First-principles data

Q: What does DFT-r2SCAN give for a (1 1 0)-oriented chalcopyrite copper indium diselenide surface (4.1 Å film)?
A: The CBM depth below vacuum is 3.85 eV.
When CuInSe2 (I-42d) is measured, the electron affinity is 4.58 eV.